Computed values

- MoF₆ on unpassivated, bare Ir(111), intact molecule, surface coverage 0.98 nm^-2: rev-vdW-DF2 (remark: partly dissociated, with a bond stretched by over 18%) length of the shortest adsorbate-to-surface Mo-Ir bond 2.40 Å